{"formula": "ZnF2(110) surface with one added formula unit of ZnF2", "case": "ligand transfer F* + SiCl2(CH3)2 → Cl* + SiFCl(CH3)2, which hands Cl to the added Zn atom (originally bonded to 5 F), cell area 1.65 nm²", "xc": "transition-state theory on r²SCAN+rVV10", "remark": "this method missed its lab check on barriers; the products lie above the transition state", "common logarithm of the elementary-step rate constant in s⁻¹ at 150 °C, referenced to the adsorbed state": 9.6, "common logarithm of the elementary-step rate constant in s⁻¹ at 250 °C, referenced to the adsorbed state": 10.0, "common logarithm of the elementary-step rate constant in s⁻¹ at 350 °C, referenced to the adsorbed state": 10.2}
{"formula": "hydroxylated β-Ga2O3(010), with 5.8 terminal OH and 5.8 bridging OH per nm²", "case": "reaction OH* + phenol → OPh* + H2O (surface group's replacement), 1.37 nm² cell", "xc": "transition-state theory on rev-vdW-DF2//r²SCAN+rVV10", "remark": "not checked against measurements; the barrier may be largely the molecule's release from another site; the products lie above the transition state", "log k (base 10, s⁻¹) referenced to the adsorbed state, T = 100 °C": 6.7, "log k (base 10, s⁻¹) referenced to the adsorbed state, T = 200 °C": 8.0, "log k (base 10, s⁻¹) referenced to the adsorbed state, T = 300 °C": 8.8, "log k (base 10, s⁻¹) referenced to the adsorbed state, T = 400 °C": 9.5}
{"formula": "α-cristobalite SiO2(101) with 4.9 single silanols per nm²", "case": "reaction Fe(CO)5 → Fe(CO)4* + CO (neutral ligand's displacement), 1.63 nm² cell", "xc": "transition-state theory on HSE06-D3(BJ)//r²SCAN+rVV10", "remark": "not checked against measurements", "log k (base 10, s⁻¹) referenced to the adsorbed state, T = 300 °C": -0.6, "log k (base 10, s⁻¹) referenced to the adsorbed state, T = 400 °C": 1.5}
{"formula": "otherwise H-covered Si(110)", "case": "reaction CH3* + H* → CH4(g) (recombinative desorption) at two top atoms that face each other across a trough (Ge-CH3 and Ge-H), 1.25 nm² cell", "xc": "transition-state theory on r²SCAN+rVV10", "remark": "this method missed its lab check on barriers; a state with two lone dangling bonds may have a lower, spin-polarized form", "base-10 logarithm of the rate constant (s⁻¹) at 400 °C, with the start of the path as the reference state": -4.3, "base-10 logarithm of the rate constant (s⁻¹) at 600 °C, with the start of the path as the reference state": -0.3, "base-10 logarithm of the rate constant (s⁻¹) at 800 °C, with the start of the path as the reference state": 2.2, "base-10 logarithm of the rate constant (s⁻¹) at 1000 °C, with the start of the path as the reference state": 3.9}
{"formula": "amorphous Si3N4 with NH2 and NH surface densities of 4.3 and 4.3 nm⁻²", "case": "etch step (*N)2(*NH)SiF + HF(g) → (*N)(*NH)SiF2 + *NH (HF breaking the Si-N back bond (to *N)), at the silicon atom that originally has one 1.61 Å Si-F bond and 1.70, 1.78 and 1.82 Å Si-N bonds, losing the 1.78 Å bond, 1.16 nm² per cell", "xc": "transition-state theory on RPBE//r²SCAN+rVV10", "remark": "r2SCAN+rVV10 missed its lab check on barriers; a higher saddle may lie on the way; a proton is already shared or passed in the adsorbed state; its edge-sharing tetrahedra may be unusually reactive; one patch of a glass that a learned potential made; one site of one small amorphous model; the surface is metastable, as it has a lower form", "decadic logarithm of the barrier-crossing rate constant in s⁻¹ from the adsorbed state at 25 °C": -12.4, "decadic logarithm of the barrier-crossing rate constant in s⁻¹ from the adsorbed state at 250 °C": -1.6, "decadic logarithm of the barrier-crossing rate constant in s⁻¹ from the adsorbed state at 600 °C": 4.2}
{"formula": "3C-SiC(001)-2x1, H-covered except at the site", "case": "reaction CH3* + H* → CH2* + H2(g) (elimination from an adsorbed fragment; the group's H leaves with the other site's H) at the two atoms of one dimer (Si-CH3 and Si-H), surface supercell of 1.52 nm²", "xc": "transition-state theory on r²SCAN+rVV10", "remark": "not checked against measurements; a spin crossing wasn't calculated", "log10 k (k in s⁻¹) at 1100 °C": 2.2, "log10 k (k in s⁻¹) at 1350 °C": 4.1, "log10 k (k in s⁻¹) at 1600 °C": 5.6}
{"formula": "H-Ge(110) surface with each top Ge atom singly terminated", "case": "etch step (*Ge)(*GeH)2GeF + HF(g) + H2O(g) → (*GeH)2GeF2 + *GeH + H2O(g) (HF breaking the Ge-Ge back bond, with H2O as the proton's relay), in-plane cell area of 1.36 nm²", "xc": "transition-state theory on HSE06-D3(BJ)//r²SCAN+rVV10 with a ωB97M-V cluster correction", "remark": "r2SCAN+rVV10 missed its lab check on barriers; a higher saddle may lie on the way; a lower path may exist", "decadic logarithm of the barrier-crossing rate constant in s⁻¹ from the adsorbed state at 25 °C": -20.8, "decadic logarithm of the barrier-crossing rate constant in s⁻¹ from the adsorbed state at 250 °C": -7.1, "decadic logarithm of the barrier-crossing rate constant in s⁻¹ from the adsorbed state at 600 °C": 0.1}
{"formula": "hydroxylated HfO2 (monoclinic) (-111), 2.3 terminal + 2.3 bridging OH/nm^2", "case": "reaction Co(CO)3(NO) → Co(CO)2(NO)* + CO (neutral ligand's displacement), surface supercell of 1.31 nm²", "xc": "transition-state theory on ωB97M-V//r²SCAN+rVV10", "remark": "not checked against measurements; a higher saddle may lie on the way; a more strongly bound state lies off this path; its electronic state is in doubt; the products lie above the transition state", "log k (base 10, s⁻¹) referenced to the adsorbed state, T = 100 °C": 4.4, "log k (base 10, s⁻¹) referenced to the adsorbed state, T = 200 °C": 6.3, "log k (base 10, s⁻¹) referenced to the adsorbed state, T = 300 °C": 7.5, "log k (base 10, s⁻¹) referenced to the adsorbed state, T = 400 °C": 8.4}
{"formula": "clean InP(110)", "case": "reaction H2S(g) → SH* + H* (dissociative adsorption; SH goes to the In atom and H to the P atom) at two top atoms that face each other across a trough (bare In and bare P), 1.47 nm² cell", "xc": "transition-state theory on HSE06-D3(BJ)//r²SCAN+rVV10", "remark": "r2SCAN+rVV10 missed its lab check on barriers", "decadic logarithm of the unimolecular rate constant (s⁻¹) for reaction of the adsorbed complex at 400 °C": 11.4, "decadic logarithm of the unimolecular rate constant (s⁻¹) for reaction of the adsorbed complex at 550 °C": 11.6, "decadic logarithm of the unimolecular rate constant (s⁻¹) for reaction of the adsorbed complex at 700 °C": 11.8}
{"formula": "otherwise bare GaSb(110)", "case": "reaction AsH2* → AsH* + H* (decomposition of an adsorbed fragment; the group's H moves to a surface Sb atom that is three or more bonds from its site, and its As atom bonds to a surface Ga atom that is two bonds from its site) at two bonded surface atoms (Ga-AsH2 and Sb-H), surface supercell of 1.58 nm²", "xc": "transition-state theory on RPBE//r²SCAN+rVV10", "remark": "r2SCAN+rVV10 missed its lab check on barriers; the surface rearranged as it relaxed", "log10 k (k in s⁻¹) at 400 °C": 1.0, "log10 k (k in s⁻¹) at 550 °C": 3.0, "log10 k (k in s⁻¹) at 700 °C": 4.4}
{"formula": "uncovered Rh(111) surface", "case": "reaction WF5* → WF4* + F* (further dissociation; following WF6 → WF5* + F*; the grafted W is bonded to three Rh of the surface), surface supercell of 0.99 nm²", "xc": "transition-state theory on RPBE//r²SCAN+rVV10", "remark": "not checked against measurements; its electronic state is in doubt; r2SCAN+rVV10's magnetism here may be an artefact", "log10 k (k in s⁻¹) at 100 °C": 5.8, "log10 k (k in s⁻¹) at 200 °C": 7.3, "log10 k (k in s⁻¹) at 300 °C": 8.2, "log10 k (k in s⁻¹) at 400 °C": 8.9}
{"formula": "Si(100)-(2×1), with one H on each dimer atom", "case": "reaction Si-H* + SiH3(NMe2) → Si-SiH3* + HNMe2 (ligand exchange on a hydrogen-ended surface), 1.18 nm² cell", "xc": "transition-state theory on HSE06-D3(BJ)//r²SCAN+rVV10 with a CCSD(T) cluster correction", "remark": "not checked against measurements", "decadic logarithm of the unimolecular rate constant (s⁻¹) for reaction of the adsorbed complex at 300 °C": 1.7, "decadic logarithm of the unimolecular rate constant (s⁻¹) for reaction of the adsorbed complex at 400 °C": 3.2}
{"formula": "uncovered Ta(110) surface", "case": "reaction OH* → O* + H* (ligand's decomposition on a metal; following H2O → OH* + H), surface supercell of 1.23 nm²", "xc": "transition-state theory on RPBE//r²SCAN+rVV10", "remark": "not checked against measurements", "log10 k (k in s⁻¹) at 100 °C": 6.3, "log10 k (k in s⁻¹) at 200 °C": 7.8, "log10 k (k in s⁻¹) at 300 °C": 8.7, "log10 k (k in s⁻¹) at 400 °C": 9.4}
{"formula": "hydroxylated α-Al2O3(0001), with 15.3 bridging OH per nm²", "case": "reaction O-H* + O-AlCl2* → (O)2AlCl* + HCl (later ligand exchange; following O-H* + AlCl3 → O-AlCl2* + HCl; the grafted Al is bonded to one O and two OH of the surface), 1.37 nm² cell", "xc": "transition-state theory on RPBE//r²SCAN+rVV10", "remark": "r2SCAN+rVV10 missed its lab check on barriers", "log10 k (k in s⁻¹) at 100 °C": 6.5, "log10 k (k in s⁻¹) at 200 °C": 7.8, "log10 k (k in s⁻¹) at 300 °C": 8.6, "log10 k (k in s⁻¹) at 400 °C": 9.2}
{"formula": "hydroxylated In2O3 (bixbyite) (111), 3.4 bridging OH/nm^2", "case": "reaction O-GaEt2* + H2O → O-GaEt(OH)* + C2H6 (co-reactant's ligand exchange; following O-H* + GaEt3 → O-GaEt2* + C2H6; the grafted Ga is bonded to one O and one OH of the surface), surface supercell of 1.78 nm²", "xc": "transition-state theory on RPBE//r²SCAN+rVV10", "remark": "r2SCAN+rVV10 missed its lab check on barriers; a higher saddle may lie on the way; the barrier may be largely the molecule's release from another site", "log k (base 10, s⁻¹) referenced to the adsorbed state, T = 400 °C": 5.5}
{"formula": "bare GaAs film surface, (110) orientation", "case": "reaction WF6 → WF5* + F* (dissociative adsorption), surface supercell of 1.35 nm²", "xc": "transition-state theory on r²SCAN+rVV10", "remark": "this method missed its lab check on barriers", "log k (base 10, s⁻¹) referenced to the adsorbed state, T = 300 °C": 7.2, "log k (base 10, s⁻¹) referenced to the adsorbed state, T = 400 °C": 8.0}